- the gas-phase dissociative ionization e⁻ + AcOnBu → CH3CH2CH2CH2OCO + CH3⁺ + 2 e⁻, parent molecule: butyl acetate: CCSD(T)//ωB97X-D3(BJ) reaction threshold energy from thermochemistry at 0 K 13.80 eV
- gas-phase e⁻ + SbCl$_3$(C5H5N) → SbCl$_2$(C5H5N) + Cl⁺ + 2 e⁻, py: pyridine: ωB97M-V//ωB97X-D3(BJ) (remark: not checked against measurements) reaction threshold energy from thermochemistry at 0 K 16.44 eV
- gas-phase dissociative ionization e⁻ + MgCl(OSiMe3) → Mg(OSiMe3) + Cl⁺ + 2 e⁻: CCSD(T)//ωB97X-D3(BJ) (remark: not checked against measurements) reaction threshold energy from thermochemistry at 0 K 17.69 eV
- the gas-phase ion-pair formation e⁻ + WO2(OMe)2 → WO2(OMe)⁻ + OCH3⁺ (rearranged) + e⁻: CCSD(T)//ωB97X-D3(BJ) (remark: not checked against measurements) reaction threshold energy from thermochemistry at 0 K 9.68 eV
- the gas-phase dissociative ionization e⁻ + Fe(C4H6)(CO) → Fe(CO)⁺ + 1,3-C4H6 + 2 e⁻, ligand: butadiene: CCSD(T)//ωB97X-D3(BJ) (remark: not checked against measurements; a large triples correction) reaction threshold energy from thermochemistry at 0 K 9.32 eV
- the gas-phase ion-pair formation e⁻ + MoCl5(py) → MoCl5⁻ + pyridine⁺ + e⁻, py: pyridine: B2GP-PLYP-D3(BJ)//ωB97X-D3(BJ) (remark: not checked against measurements) reaction threshold energy from thermochemistry at 0 K 6.39 eV
- gas-phase dissociative ionization e⁻ + CrO2H(OiPr) → CrO2H + OiPr⁺ (rearranged) + 2 e⁻: CCSD(T)//ωB97X-D3(BJ) (remark: not checked against measurements; some of this molecule's thresholds have a large triples correction) reaction threshold energy from thermochemistry at 0 K 9.87 eV
- gas-phase dissociative electron attachment e⁻ + Pt(MeCp)Me2(NH2) → PtMe2(NH2)⁻ + MeCp: B2GP-PLYP-D3(BJ)//ωB97X-D3(BJ) (remark: not checked against measurements) reaction threshold energy from thermochemistry at 0 K 0.73 eV
- gas-phase dissociative ionization e⁻ + BMe2Ph → BMe2 + Ph⁺ + 2 e⁻: B2GP-PLYP-D3(BJ)//ωB97X-D3(BJ) (remark: not checked against measurements) reaction threshold energy from thermochemistry at 0 K 13.14 eV
- reaction Y(OAc)3(g) + e⁻ → Y(OAc)2⁺(g) + OAc⁻(g) + e⁻: B2GP-PLYP-D3(BJ)//ωB97X-D3(BJ) (remark: not checked against measurements) reaction threshold energy from thermochemistry at 0 K 8.20 eV
- electron-induced dipolar dissociation of gaseous Fe(CO)$_4$(PF$_3$) into Fe(CO)$_4$⁺ and PF$_3$⁻: PBE0-D3(BJ)//ωB97X-D3(BJ) (remark: not checked against measurements; the double hybrid and the other functionals disagree; a ground state's spin is unsure) reaction threshold energy from thermochemistry at 0 K 9.04 eV
- gas-phase dissociative ionization e⁻ + SnCl2(NMe2)2 → SnCl2(NMe2) + NMe2⁺ (rearranged) + 2 e⁻: PBE0-D3(BJ)//ωB97X-D3(BJ) (remark: not checked against measurements) reaction threshold energy from thermochemistry at 0 K 7.84 eV
- gas-phase dissociative ionization e⁻ + MgCpPh → MgCp⁺ + Ph + 2 e⁻: r²SCAN-D4//ωB97X-D3(BJ) (remark: not checked against measurements) reaction threshold energy from thermochemistry at 0 K 9.47 eV
- gas-phase dissociative electron attachment e⁻ + GeMe3(NiPr2) → GeMe2(NiPr2)⁻ + CH3: ωB97M-V//ωB97X-D3(BJ) (remark: not checked against measurements) reaction threshold energy from thermochemistry at 0 K 1.88 eV
- gas-phase ion-pair formation e⁻ + HfCl(NMe2) → HfCl⁻ + NMe2⁺ (rearranged) + e⁻: r²SCAN-D4//ωB97X-D3(BJ) (remark: not checked against measurements; the spin-orbit correction may lower a closed shell slightly too much) reaction threshold energy from thermochemistry at 0 K 9.46 eV
- gas-phase dissociative electron attachment e⁻ + AcOtBu → (CH3)3COC(O)CH2 + H⁻, parent molecule: tert-butyl acetate: CCSD(T)//ωB97X-D3(BJ) (remark: not checked against measurements) reaction threshold energy from thermochemistry at 0 K 3.48 eV
- gas-phase dissociative ionization e⁻ + SbMe2(NHtBu) → SbMe2 + NHtBu⁺ (rearranged) + 2 e⁻: B2GP-PLYP-D3(BJ)//ωB97X-D3(BJ) (remark: not checked against measurements) reaction threshold energy from thermochemistry at 0 K 7.48 eV
- gas-phase ion-pair formation e⁻ + InCp3 → InCp2⁺ (rearranged) + Cp⁻ + e⁻: ωB97M-V//ωB97X-D3(BJ) (remark: not checked against measurements) reaction threshold energy from thermochemistry at 0 K 6.46 eV
- gas-phase dissociative ionization e⁻ + ZnH(NHtBu) → ZnH⁺ + NHtBu + 2 e⁻: CCSD(T)//ωB97X-D3(BJ) (remark: not checked against measurements) reaction threshold energy from thermochemistry at 0 K 11.42 eV
- Fe(NO)$_2$⁻ + CO⁺ ion-pair channel of gas-phase Fe(CO)(NO)$_2$ under electron impact: B2GP-PLYP-D3(BJ)//ωB97X-D3(BJ) (remark: not checked against measurements) reaction threshold energy from thermochemistry at 0 K 13.06 eV
- Mn(CO)4⁺ + SiH3 + 2e⁻ channel in electron ionization of gas-phase Mn(SiH3)(CO)4: PBE0-D3(BJ)//ωB97X-D3(BJ) (remark: not checked against measurements; a ground state's spin is unsure) reaction threshold energy from thermochemistry at 0 K 9.48 eV
- gas-phase dissociative ionization e⁻ + Mg(NEt2)(OH) → Mg(OH) + NEt2⁺ (rearranged) + 2 e⁻: CCSD(T)//ωB97X-D3(BJ) (remark: not checked against measurements) reaction threshold energy from thermochemistry at 0 K 8.21 eV
- gas-phase ion-pair formation e⁻ + SeH(hmds) → Se(hmds)⁺ + H⁻ + e⁻, hmds: bis(trimethylsilyl)amido: r²SCAN-D4//ωB97X-D3(BJ) (remark: not checked against measurements; a ground state's spin is unsure) reaction threshold energy from thermochemistry at 0 K 9.30 eV
- the gas-phase dissociative electron attachment e⁻ + LaCp2(SH) → LaCp(SH) + Cp⁻: ωB97M-V//ωB97X-D3(BJ) (remark: not checked against measurements) reaction threshold energy from thermochemistry at 0 K 2.79 eV
- gas-phase dissociative electron attachment e⁻ + Cr(CO)4(NMe3) → Cr(CO)4⁻ + NMe3: B2GP-PLYP-D3(BJ)//ωB97X-D3(BJ) (remark: not checked against measurements; spin-contaminated) reaction threshold energy from thermochemistry at 0 K 0.11 eV
- gas-phase DEA channel AsCl$_2$(NiPr$_2$) + e⁻ → AsCl$_2$ + NiPr$_2$⁻: PBE0-D3(BJ)//ωB97X-D3(BJ) (remark: not checked against measurements) reaction threshold energy from thermochemistry at 0 K 1.81 eV
- gas-phase dissociative ionization e⁻ + Rh(CO)(PMe3) → Rh(CO)⁺ + PMe3 + 2 e⁻: CCSD(T)//ωB97X-D3(BJ) (remark: not checked against measurements) reaction threshold energy from thermochemistry at 0 K 9.77 eV
- gas-phase DEA channel Fe(OAc)$_3$ + e⁻ → Fe(OAc)$_2$⁻ (rearranged) + OAc: ωB97M-V//ωB97X-D3(BJ) (remark: not checked against measurements) reaction threshold energy from thermochemistry at 0 K 1.95 eV
- gas-phase ion-pair formation e⁻ + ScCl3(PMe3) → ScCl2(PMe3)⁺ + Cl⁻ + e⁻: ωB97M-V//ωB97X-D3(BJ) (remark: not checked against measurements) reaction threshold energy from thermochemistry at 0 K 7.60 eV
- gas-phase ion-pair formation e⁻ + Mg(OH)(OtBu) → Mg(OH)⁻ + OtBu⁺ (rearranged) + e⁻: CCSD(T)//ωB97X-D3(BJ) (remark: not checked against measurements) reaction threshold energy from thermochemistry at 0 K 9.05 eV
- gas-phase ion-pair formation e⁻ + ScEt2(NH2) → ScEt(NH2)⁺ (rearranged) + C2H5⁻ + e⁻: ωB97M-V//ωB97X-D3(BJ) (remark: not checked against measurements) reaction threshold energy from thermochemistry at 0 K 8.58 eV
- gas-phase dissociative electron attachment e⁻ + PMe2(NHtBu) → PMe(NHtBu) + CH3⁻: CCSD(T)//ωB97X-D3(BJ) (remark: not checked against measurements) reaction threshold energy from thermochemistry at 0 K 2.89 eV